Computed values

La₂Mg₄PdPt (Amm2), Lu_La defect (next to 10 Mg and 3 Pd), substituted fraction x = 1/6 / OFR2 (remark: doubtful: it includes the strain energy of another functional's geometry) / substitutional energy 0.30 eV
Bi₃InTe₆ (Cm), Sb_Bi defect (site 3 of 3), substituted fraction x = 1/9 / rVV10 / substitutional energy 0.26 eV